Within ωB97M-V/SMD//B3LYP-D4, aqueous-phase scission of the silicon–oxygen bond in SiF3-OSiH3 (a molecular model for SiO2) by the F⁻ ion (no further explicit solvent waters, etchant at 1 M, associative pathway) (remark: this method missed its lab check; the vibrations don't confirm a saddle; with so few waters the separated reactants lie too high, so the etchant seems too reactive) is found to have a ΔG_TS1 relative to the sum of the isolated reactants (Si–F bond making, T = 25 °C) of 18.1 kJ mol⁻¹.
Within harmonic transition-state theory on optB88-vdW//rev-vdW-DF2, SiHF2(a) → SiHF(a) + F(a) on the Ir(100) facet (remark: the same calculation in rev-vdW-DF2 missed its lab check on barriers; only an estimate, as no saddle converged; further bonds break past the saddle) is found to have a log10(kf/s⁻¹) at 200 °C of 4.8, a log10(kf/s⁻¹) at 300 °C of 6.2, a log10(kf/s⁻¹) at 400 °C of 7.2 and a log10 of the reverse rate coefficient in s⁻¹ per surface site at 300 °C, for unit coverages of the reacting species of 12.7.
An In atom (with a share of the trapped electrons; neighbours O at 2.11, 2.32, 2.35, 2.39 and 2.44 Å; nearest metal In at 2.86 Å; 2.84 Å from the defect) at interstitial H (charge -1; as a hydroxyl; nearest metals Ga at 2.5 Å, Ga at 2.5 Å, Ga at 2.5 Å, Ga at 2.6 Å and In at 2.8 Å) in a-InGaO (In:Ga = 1:2) was studied in LAK on r²SCAN geometries (remark: such values missed their lab check, which had only other elements; a learned potential made the glass; metals trap two of the electrons, and in HSE06 such forms are almost never as stable as charge +1; includes a lasting rearrangement of the glass), where its quadrupole coupling constant C_Q of ¹¹⁵In equals -357 MHz and its electric field gradient asymmetry parameter equals 0.36.
Within PBEsol ΔSCF on r²SCAN+rVV10 geometries, a surface Ti atom (bonded to 5 O, and to N of the adsorbate; 0.7 Å below the adsorbate-free surface's top heavy atom) beside intact adsorbed HNMe2 on bare anatase TiO2(101) (coverage 0.86 per nm²) (remark: its calibration, in a metal, may not carry over; less sure for a transition metal in a compound) is found to have a Ti 2p3/2 core ionization energy (relative to the vacuum level of the surface with no adsorbate, calibrated using one experimental peak) of 462.92 eV.
Within B3LYP-D4/C-PCM, TS4 for the aqueous cleavage of the W-O bond in the WO2(OH)-OWO2OH cluster model of WO3 by HF2⁻ (4 further explicit waters, etchant at 1 mol/L, a path on which the metal first binds the new group; at this point: W-O breaks) is found to have an internuclear distance of the scissile W–O bond to the leaving group of 3.213 Å and an imaginary frequency (absolute value) of 32 cm^-1.
Ta dissolved in ZrB2 [P6/mmm] (chemical-potential range limited by precipitation of the pure elements or by vacancies forming spontaneously, without other compounds as competing phases) was studied in optB86b-vdW on r²SCAN geometries (remark: the same calculation in r2SCAN missed its lab check; may not be converged with the cell's size; this route is in doubt), where its activation energy for Zr-vacancy-mediated diffusion at equilibrium under Zr-rich conditions, referenced to the most stable site equals 11.90 eV and its equilibrium activation energy for diffusion by the Zr vacancy mechanism, relative to its most stable site (B-rich limit) equals 8.74 eV.
A Ga atom (bonded to 4 O at 1.78 to 1.89 Å) in non-crystalline Ga2O3 (melt-quench model no. 8, without defects) was studied in HSE06 on r²SCAN geometries (remark: such values missed their lab check; a learned potential made the glass), where its gallium-71 quadrupolar coupling C_Q equals -24.6 MHz.
Within RPBE//rev-vdW-DF2, the reaction W((CH3)3CN)2(N(CH3)2)2(g) + 6 O2(g) → W(s) + 12 CO(g) + 15 H2(g) + 2 N2(g) (remark: this method missed its lab check, putting depositions too far uphill) is found to have an electronic reaction energy ΔEr of -5.10 eV, a thermodynamic driving force as ΔG of reaction at 200 °C, each gas at 1 bar of -23.12 eV, a thermodynamic driving force as ΔG of reaction at 300 °C, each gas at 1 bar of -26.12 eV and a thermodynamic driving force as ΔG of reaction at 400 °C, each gas at 1 bar of -29.14 eV.
Within HSE06 on r²SCAN+rVV10 geometries, nitrogen-doped polar orthorhombic ZrO2 (space group Pca2_1), N on 3.12% of anion sites, compensating V_O on 1.56% of O sites (sharing the in-plane lattice of the polar phase's (001) film at -2% biaxial strain, in the orientation where its own energy is lowest, Zr32O61N2 computational cell) (remark: not checked against measurements) is found to have a total energy relative to the ferroelectric orthorhombic (Pca2_1) film of -22.6 meV per formula unit.
A Zn atom (bonded to 4 O; 2.89 Å from the defect) at an O vacancy (charge +2; the missing O was bonded to 1 In and 1 Ga; nearest metals In at 2.3 Å, Zn at 2.9 Å, Ga at 3.1 Å, In at 3.2 Å and In at 3.3 Å) in a-InGaZnO4 obtained at a quenching rate of 3 K ps⁻¹ was studied in LAK on r²SCAN geometries (remark: such values missed their lab check; a learned potential made the glass; includes a lasting rearrangement of the glass), where its C_Q (e²qQ/h) of ⁶⁷Zn equals -17.3 MHz.
Within rev-vdW-DF2, SiH3SiH2SiH2 adsorbed on a Ni/Si-terminated NiSi(111) slab already carrying 0.6 iPr-dad per nm² (1.54 nm² cell, iPr-dad: 1,4-diisopropyl-1,4-diazabutadiene) (remark: this method missed its lab check on clean surfaces) is found to have a formation energy w.r.t. SiH4(g) + H2(g) of -1.15 eV.
Within RPBE + harmonic transition-state theory on rescaled r²SCAN geometries and vibrations, P interstitial migration in AlRh [Pm-3m] (p(PH3) = p(H2) = 1 bar, assuming a dilute solution and no compound formation) (remark: not checked against measurements; the small cell strains the interstitial, raising its energy; the small cell strains the saddle, raising its energy) is found to have a base-10 logarithm of the permeability in atoms per meter per second at 100 °C of -54.3, a base-10 logarithm of the permeability in atoms per meter per second at 400 °C of -19.8 and a base-10 logarithm of the permeability in atoms per meter per second at 800 °C of -3.6.
Within HSE06 band edges on the r²SCAN+rVV10 line-up, (001)-oriented polar orthorhombic ZrO2 (space group Pca2_1) between short-circuited (0001)-oriented zirconium electrodes (film thickness: 8 cation planes, electrodes: hcp Zr strained to the film, interfaces: abrupt, single domain, P reference: cubic fluorite) (remark: this method missed its lab check; the electrode is strained by up to 6.2%; an electrode reconstructed) is found to have an n-type Schottky barrier with polarisation pointing away from the interface of 1.12 eV and an electron barrier Φe at the interface with positive bound polarization charge of 0.96 eV.
Within ωB97M-V/SMD//B3LYP-D4, the H3PO4-promoted aqueous hydrolysis of the Si-Si bond of SiH(OH)2-SiH3 (Si cluster model) (explicit solvation by 3 further H2O, 1 mol dm⁻³ etchant, associative mechanism as an alternative to the lowest route found) (remark: this method missed its lab check) is found to have a ΔG‡(25 °C, largest rise from reactants or any earlier minimum) of 105.3 kJ mol⁻¹.
gaseous ZnEt(OSiMe3) (name: ethyl(trimethylsiloxo)zinc) was studied in binary-encounter-Bethe (BEB) theory on G0W0 levels//ωB97X-D3(BJ) (remark: not checked against measurements), where its Maxwellian EII rate coefficient at kT_e = 2 eV equals 4.6e-16 m³/s, its Maxwellian EII rate coefficient at kT_e = 3 eV equals 4.1e-15 m³/s, its Maxwellian EII rate coefficient at kT_e = 5 eV equals 2.9e-14 m³/s and its Maxwellian EII rate coefficient at kT_e = 10 eV equals 1.6e-13 m³/s.
one Br atom on free-standing monolayer 1H-MoS2 with two S vacancies, one in each face and as close as they can be was studied in RPBE-D3(0) on r²SCAN+rVV10 geometries (remark: barely checked against measurements), where its E_ads at the preferred site (vs. isolated atom, > 0 if bound) equals 2.69 eV, its ΔE relative to ½ Br2, deepest site equals -1.58 eV and its energy of the deepest site relative to adsorption on the pristine sheet equals -1.97 eV.
An O atom (of a hydroxyl; neighbours Zn at 2.12 Å (which has 4 O), In at 2.13 Å (5 O), In at 2.25 Å (6 O); H at 1.023 Å; 1.02 Å from the defect) at interstitial H (charge +1; as a hydroxyl; nearest metals In at 2.6 Å, In at 2.7 Å, In at 2.7 Å, Zn at 2.8 Å and In at 2.9 Å) in a-InZnO (In:Zn = 2:1) (1 eV smearing, energy calibration from the experimental ZnO peak position) was studied in r²SCAN with a full core hole (remark: such values missed their lab check; a learned potential made the glass; includes a lasting rearrangement of the glass), where its O K-edge XANES onset energy at σ = 0.25 Mb equals 533.09 eV, its center of gravity of the O K-edge absorption from 528 to 548 eV equals 539.57 eV, its O K-edge XANES peak energy (peak 1 of 2) equals 535.1 eV and its position of the 2nd of 2 oxygen K-edge absorption peaks equals 539.4 eV.
The complex formed by an Al vacancy and a H interstitial in AlAs (lowest-energy configuration for each charge state) was studied in DD-r²SCAN (remark: not checked against measurements), where its (-/2-) defect level above the top of the valence band equals 1.15 eV, its pressure coefficient of the (-1/-2) transition level relative to the valence band maximum equals -9 meV/GPa and its pressure dependence of the (-1/-2) level depth below EC, d(EC − ET)/dP equals -10 meV/GPa.
*Mo(NH)I → *Mo(HI)N on β-Mo2N(001) (Mo/N termination) was studied in harmonic transition-state theory on rev-vdW-DF2 (remark: this method missed its lab check on barriers; a lower path, on which other bonds change too, may exist), where its log10 of the reverse rate coefficient in s⁻¹ at 300 °C equals 6.0.
Within PBEsol, diffusion of the pair of substitutional Sn and a vacancy on Si sites in bulk C11b MoSi2 (remark: not checked against measurements) is found to have a diffusion barrier of 0.86 eV.
Within HSE06-D3(BJ)//r²SCAN+rVV10 with a CCSD(T) cluster correction, the etch step (*O)SiF3 + COF2(g) → *OCOF + SiF4(g) (COF2 breaking the last Si-O back bond; once the site has reacted with 2 HF) on a-SiO2 with 4.1 F atoms/nm² (initial d(Si-F) = 1.56, 1.57, 1.57 Å and d(Si-O) = 1.60 Å at the reacting Si, 1.60 Å bond broken, cell area 1.45 nm²) (remark: not checked against measurements; one patch of a glass that a learned potential made; one site of one small amorphous model; the surface is metastable, as it has a lower form) is found to have an E_ads = E(surface + reactant) − E(surface) − E(reactant) of -0.32 eV, a relative energy of the separated products (separated reactants = 0) of 0.19 eV and a reaction energy before product desorption (relative to isolated reactants) of -0.20 eV.
An ordered monolayer of the carboxylic acid C11H5F17O2 (R-COOH → RCOO* + ½ H2, R = 1H,1H,2H,2H-perfluorodecyl) on bare CoSi2(111), ending in a Si-Co-Si trilayer (molecular coverage 2.73 nm⁻², 1 per periodic cell) was studied in r²SCAN+rVV10 on rev-vdW-DF2 geometries (remark: not checked against measurements), where its ΔE_rxn per molecule (vs uncoated surface + gas, negative if favourable) equals -1.84 eV and its Φ_bare equals 5.34 eV.
The complex formed by P at the Si position and an O interstitial in β-Si3N4 [P63/m] (overall spin moment 0 μB when the defect charge is +1, 1 μB when it is 0, metastable arrangement when it is +1) was studied in HSE06 (remark: it has rearranged away from the named sites; the pair isn't bound at some charges; one vibration describes it poorly; from an extrapolated curve; such values missed their lab check), where its mean number of phonons emitted (Huang–Rhys factor) on relaxing in charge state +1 from the charge 0 geometry equals 20.
the ligand redistribution WH3Cl3(g) + SiH4(g) → WH4Cl2(g) + SiH3Cl(g) was studied in PW6B95-D3(BJ)//ωB97X-D3(BJ) (remark: not checked against measurements), where its 298 K activation enthalpy for the singlet channel measured from the separated-reactant asymptote equals 59.6 kJ mol⁻¹.
One He atom in glassy CaMgSi2O6 (most favorable site in one cell, center to nearest glass atom 2.6 Å before insertion, shortest contact after insertion 2.65 Å for He–O) was studied in r²SCAN+rVV10 (remark: not checked against measurements; a learned potential made the glass), where its dissolution energy (referenced to the free gas, negative if favorable) equals 0.01 eV and its ZPE correction to the solution energy equals 0.03 eV.
HF attack on a SiF3-OSiH3 cluster representing SiO2 with Si–O bond rupture in aqueous medium (no further explicit solvent waters, etchant at 1 M, associative pathway) was studied in DLPNO-CCSD(T)/CBS//B3LYP-D4 plus ωB97M-V/SMD solvation (remark: this method missed its lab check; no saddle was found, so a constrained structure stands in for it; in ωB97M-V/SMD it lies below a neighboring minimum, so is no barrier from that side), where its Gibbs energy of the Si–O cleavage transition state (TS2) at 25 °C measured from the reactants at infinite separation equals 19.0 kJ mol⁻¹.
Within B3LYP-D4/C-PCM, the second transition state in the aqueous cleavage of the Zn-O bond of Zn(OH)(H2O)2-OZn(OH)(H2O)2 (a cluster model of an oxide of In, Ga, Zn or Sn, such as IGZO or ITO) by H2PO4⁻ (3 further explicit waters, etchant at 1 mol/L, a path on which the metal first binds the new group; at this point: H transfer) is found to have an internuclear distance of the scissile Zn–O bond to the leaving group of 2.261 Å and an imaginary frequency (absolute value) of 471 cm^-1.
wurtzite AlN co-doped with Ca (8.33% of cation sites) and Zr (8.33% of cation sites) (uniform switching path through layered-hexagonal, (0001) film, ε_biax = 0%, one quasirandom Al40Ca4Zr4N48 cell) was studied in HSE06 on r²SCAN+rVV10 geometries (remark: not checked against measurements), where its switching barrier Eb equals 357.6 meV per formula unit.
Within LC-ωPBE-D3(BJ)/SMD//B3LYP-D4, the aqueous cleavage of the Si-N bond of Si(NH2)2(OH)-N(SiH3)2 (a cluster model of silicon nitride) by H2PO4⁻ (3 further explicit waters, etchant at 1 mol/L, associative path) (remark: this method missed its lab check; ωB97M-V's Si-N barriers are far below those from measured etch rates) is found to have a ΔG‡(25 °C, largest rise from reactants or any earlier minimum) of 29.7 kJ mol⁻¹ and a decadic logarithm of the Eyring–Polanyi rate per bond in s⁻¹ at 25 °C with etchant at 1 mol dm⁻³ of 7.6.
Be at the Zn position in ordered Mg0.5Zn0.5O [Pmc21] (atomically ordered alloy) was studied in DD-RSH-CAM (remark: the host's gap may be too wide), where its (2+/+) defect level above the top of the valence band equals 0.99 eV, its (2+/+) defect level below the bottom of the conduction band equals 4.75 eV, its (+/0) defect level above the top of the valence band equals 1.82 eV and its (+/0) defect level below the bottom of the conduction band equals 3.91 eV.
Tc at the Ge position in tetragonal GeO2 (total magnetic moment 3 μB for q = 0 and 2 μB for q = -1) was studied in r2SCAN (remark: one charge would lose its carrier to a band; this method missed its lab check), where its (0/-) defect level above the top of the valence band equals 2.80 eV and its (0/-) defect level below the bottom of the conduction band equals -0.29 eV.
N on O's site next to a vacancy of Sc in cubic Sc2O3 [Ia-3] (charge +1, C1 symmetry, local vibrational mode: the highest of 2) was studied in HSE06 at r²SCAN's lattice (remark: its lab check passed, but had no case like this), where its vibrational frequency in the harmonic approximation equals 1121 cm^-1.